| crystal | symmetry | functional | remark | mixing enthalpy with respect to R3m InGaAsBi and R3m InGaAsSb [meV atom⁻¹] |
|---|---|---|---|---|
| In4Ga4As4Bi3Sb | R3m | HSEsol | doubtful: it includes the strain energy of another functional's geometry | 2.401 |